DFT results

compound, case, method, remark, result
intermediate of the gas-phase ligand exchange Mo(N(CH3)2)4 + Al(CH3)2Cl → Mo(N(CH3)2)3Cl + Al(N(CH3)2)(CH3)2, "spin multiplicity 1, containing both the breaking and the forming bonds", ωB97X-D3(BJ), -, entropy relative to the separated reactants at 298 K and 1 bar -206.8 J/(mol K); q_Hirshfeld (first reactant fragment) 0.23 e
pre-reaction complex in the gas-phase reaction of MoOF4 with cyclo[NHSiH2NHSiH2] to give MoO(NHSiH2NHSiH2F)F3, singlet; second reactant: a molecular model of a silazane ring of two Si; surface modeled: silicon nitride, ωB97X-D3(BJ), a structure keeps a stray imaginary mode, entropy relative to the separated reactants at 298 K and 1 bar -168.9 J/(mol K)
the product complex of the gas-phase reaction SiCl3(CH2CH2CH3) + Si(NH2)4 → SiCl2(NH2)(CH2CH2CH3) + SiCl(NH2)3, singlet; second reactant: a molecular model of an amino group; surface modeled: silicon nitride, ωB97X-D3(BJ), -, entropy relative to the separated reactants at 298 K and 1 bar -155.0 J/(mol K); q_Hirshfeld (first reactant fragment) -0.11 e
encounter complex in the gas-phase silyl-transfer reaction between AlF3 and SiH2Cl2 yielding Al(SiHCl2)F2 and HF, calculated as a singlet, ωB97X-D3(BJ), -, entropy relative to the separated reactants at 298 K and 1 bar -146.4 J/(mol K); additional inter-reactant Al–Cl bond distance 2.38 angstrom; Mayer bond order for the additional inter-reactant Al-Cl bond 0.48; q_Hirshfeld (first reactant fragment) -0.26 e
initial complex of Co(CH2CHCH2)(CO)3 with Zn(C2H5)2 on the gas-phase ligand-exchange pathway to Co(C2H5)(CO)3 + Zn(CH2CHCH2)(C2H5), calculated as a singlet, ωB97X-D3(BJ), -, entropy relative to the separated reactants at 298 K and 1 bar -191.1 J/(mol K); additional inter-reactant Co–Zn bond distance 2.35 angstrom; Mayer bond order for the additional inter-reactant Co-Zn bond 0.42; q_Hirshfeld (first reactant fragment) -0.06 e
reactant complex (RC) of the protolysis RhCl(CO)2(g) + H2O2(g) → Rh(OOH)(CO)2(g) + HCl(g), calculated as a singlet, ωB97X-D3(BJ), -, entropy relative to the separated reactants at 298 K and 1 bar -166.5 J/(mol K); q_Hirshfeld (first reactant fragment) -0.10 e
reactant complex of the gas-phase ligand exchange Cu(acac)2 + AlCl3 → Cu(acac)Cl + Al(acac)Cl2, doublet; acac: acetylacetonate, ωB97X-D3(BJ), -, entropy relative to the separated reactants at 298 K and 1 bar -172.9 J/(mol K); q_Hirshfeld (first reactant fragment) 0.34 e; fragment spin population of reactant 1 1.00
the reactant complex of the gas-phase protolysis RhCl(CO)2 + N2H4 → Rh(NH2NH)(CO)2 + HCl, singlet, ωB97X-D3(BJ), -, entropy relative to the separated reactants at 298 K and 1 bar -166.7 J/(mol K); q_Hirshfeld (first reactant fragment) -0.21 e
reactant complex (RC) for the abstraction TiCl4(g) + SiCl3(g) → TiCl3(g) + SiCl4(g), spin multiplicity 2, ωB97X-D3(BJ), -, entropy relative to the separated reactants at 298 K and 1 bar -164.6 J/(mol K); additional inter-reactant Ti–Si bond distance 2.85 angstrom; Mayer bond order for the additional inter-reactant Ti-Si bond 0.37; q_Hirshfeld (first reactant fragment) -0.06 e; fragment spin population of reactant 1 0.43
the product complex of the gas-phase abstraction RuF5 + H → RuF4 + HF, quintet, ωB97X-D3(BJ), -, entropy relative to the separated reactants at 298 K and 1 bar -68.2 J/(mol K); q_Hirshfeld (first reactant fragment) -0.25 e; fragment spin population of reactant 1 4.00
reactant complex (RC) of the protolysis GaF3(g) + N2H4(g) → Ga(NH2NH)F2(g) + HF(g), calculated as a singlet, ωB97X-D3(BJ), -, entropy relative to the separated reactants at 298 K and 1 bar -144.5 J/(mol K); q_Hirshfeld (first reactant fragment) -0.34 e
the reactant complex of the gas-phase ligand exchange IrF6 + Al(CH3)3 → Ir(CH3)F5 + Al(CH3)2F, quartet, ωB97X-D3(BJ), -, entropy relative to the separated reactants at 298 K and 1 bar -114.8 J/(mol K); q_Hirshfeld (first reactant fragment) -0.42 e; fragment spin population of reactant 1 2.01
product complex of the gas-phase protolysis MoH2Cp2 + N2H4 → MoH2(NH2NH)Cp + CpH, calculated as a singlet, ωB97X-D3(BJ), -, entropy relative to the separated reactants at 298 K and 1 bar -173.2 J/(mol K); q_Hirshfeld (first reactant fragment) -0.05 e
reactant complex of the gas-phase oxidative addition CoCp(CO) + CH3CH2I → Co(C2H5)CpI(CO), triplet multiplicity, ωB97X-D3(BJ), -, entropy relative to the separated reactants at 298 K and 1 bar -154.1 J/(mol K); q_Hirshfeld (first reactant fragment) -0.21 e; fragment spin population of reactant 1 1.92
the product complex of the gas-phase reaction Ru(C6H6)(chd) + Si(O)(OSiH3)3 → Ru(cyclo[CH2CHCHCHCHCH])(C6H6) + Si(OH)(OSiH3)3, "doublet; second reactant: a molecular model of a non-bridging oxygen, which is an Si-O radical; surface modeled: silica; chd: 1,3-cyclohexadiene", ωB97X-D3(BJ), -, entropy relative to the separated reactants at 298 K and 1 bar -222.5 J/(mol K); q_Hirshfeld (first reactant fragment) 0.25 e; fragment spin population of reactant 1 0.99
the product complex of the gas-phase ligand exchange ZnCl2 + AlH3 → ZnHCl + AlH2Cl, singlet, ωB97X-D3(BJ), -, entropy relative to the separated reactants at 298 K and 1 bar -118.1 J/(mol K); additional inter-reactant Zn–Al bond distance 2.73 angstrom; Mayer bond order for the additional inter-reactant Zn-Al bond 0.24; additional inter-reactant Zn–H bond distance 1.69 angstrom; Mayer bond order for the additional inter-reactant Zn-H bond 0.54; additional inter-reactant Cl–Al bond distance 2.23 angstrom